crystal	symmetry	system	method	work function Φ [eV]
Mg4Rh3Cu	I4/mmm	(100) surface, 6.6 Å film	HISS	4.28
(100)-oriented TiTa₂NbC₄ surface	I4̄m2, no. 119	film thickness 11.0 Å	r²SCAN+SOC	3.59